Calculated properties

Ti5Cu (space group Cmmm), (100) surface, 8.0 Å film
functional: EAM (force field)
surface energy per unit area: 1.45 J m-2

cubic Ti3Cu2O(001) (space group P4132), 6.6 Å film
functional: r2SCAN+rVV10
workfunction: 3.94 eV

Rb2Zn2OS2 (space group C2/m), neutral S interstitial, 28-atom cell, from the pure elements
functional: r2SCAN+rVV10
energy of formation: 1.52 eV

orthorhombic Zn2VO4 (space group Imma), Al atom occupying a Zn lattice site (6-fold site), 1 in 8
functional: DFT-HSE06
substitution energy: -3.79 eV

hexagonal Mo4InGeC2(11-20) (space group P-6m2), 6.2 Å film
functional: DFT-PBEsol
workfunction: 4.15 eV

MgAu5Al (space group P4/mmm), neutral Au-on-Mg antisite, 28-atom cell
functional: OFR2
density of states within about 0.4 eV of the Fermi energy: 0.304 states/eV per atom

ScTl2SbTe4 (space group P2/m), Cd substituting for Tl (site 1 of 2), 1 in 8
functional: PET-MAD-S 1.6 (machine-learned potential)
substitution energy: 0.49 eV

La2Y4Sn3N2 (space group I-4m2)
functional: SevenNet-0 (machine-learned potential)
heat of formation: -1.06 eV atom⁻¹

tetragonal Ti2Ag (space group I4/mmm), Ca atom occupying a Ti lattice site, 1 in 18
functional: DFT-HSE06
density of states within about 0.4 eV of the Fermi energy: 0.412 states/eV per atom

rhombohedral LaPtPdIn (space group R3m), Ag atom occupying an In lattice site, 1 in 8
functional: DFT-r2SCAN
substitution energy: 0.93 eV

Sr2LuWO6 (space group C2/m), neutral Sr interstitial, 30-atom cell
functional: AM05
density of states within about 0.4 eV of the Fermi energy: 0.393 states/eV per atom

trigonal Hf3STe5 (space group P3m1), As atom occupying a Te lattice site (site 5 of 5), 1 in 20
functional: rVV10
density of states within about 0.4 eV of the Fermi energy: 0.248 states/eV per atom

orthorhombic NaCuTiS3 (space group Pnma)
functional: vdW-DF2
computed largest spacing between adjacent energy levels near the Fermi level: 0.207 eV
computed energy gap between occupied and unoccupied states: 0.207 eV

orthorhombic CoPd2(001) (space group Immm), 16.2 Å film
functional: BEEF-vdW
density of states within about 0.2 eV of the Fermi energy: 1.135 states/eV per atom
spin polarization around the Fermi energy: -75.21 %
maximum local spin moment: 2.114 μ_B

tetragonal Hf2In5 (space group P4/mbm)
functional: DFT-r2SCAN
density of states within about 0.4 eV of the Fermi energy: 0.479 states/eV per atom

VNbO4 (space group C2/c), (110) surface, 8.8 Å film
functional: HSE12
computed electronic band gap: 2.82 eV